First-principles data

r2SCAN meta-GGA run on Hf2CoIrBi2 (Pm) finished: electron m* at 12° relative to [101] = 0.17 m_0, conduction-band effective mass normal to that direction = 0.16 m_0
r2SCAN meta-GGA run on Fe8Al3 (R-3m) finished: volume magnetization μ_0M = 1.70 T, spin polarisation at the Fermi level = -52 %
r2SCAN meta-GGA run on La3Cu4Ge2 (C2/m) finished: plasma energy ħω_p = 2.61 eV, RMS Fermi velocity = 4.16 ×10⁵ m/s, ρ_0λ product = 33.3 ×10⁻¹⁶ Ω m², ħω_p,min = 1.70 eV, max. plasma freq. = 3.10 eV, best-axis ρλ = 24.6 ×10⁻¹⁶ Ω m²
r2SCAN meta-GGA run on Pd2Ag3 (P4/mmm) finished: per-atom electron population of the occupied Pd(4d) states = 9.5, occupied Pd 4d band centre relative to E_F = -1.83 eV, per-atom electron population of the occupied Ag(4d) states = 9.9, occupied Ag 4d band centre relative to E_F = -4.26 eV
r2SCAN meta-GGA run on Sr4ZnSi3 (Pmm2) finished: per-atom electron population of the occupied Zn(3d) states = 10, occupied Zn 3d band centre relative to E_F = -7.09 eV, per-atom electron population of the occupied Si(3p) states = 3.8, occupied Si 3p band centre relative to E_F = -2.02 eV
HSE06 hybrid DFT run on Li2WSiN4 (I-4) finished: calculated direct band gap = 3.89 eV, calculated E_g (with SOC) = 3.70 eV, calculated E_g^dir (with SOC) = 3.86 eV
r2SCAN meta-GGA run on Hf2RuCu (P4/mmm) finished: N(E_F) including spin-orbit coupling = 0.66 per eV per atom, atomisation energy per atom including spin-orbit effects = 5.98 eV atom⁻¹
r2SCAN meta-GGA run on NbNiIrAl (I-4m2) finished: minimum Nb–Ir interatomic distance = 2.67 Å, minimum Nb–Ni interatomic distance = 2.67 Å, minimum Ni–Al interatomic distance = 2.67 Å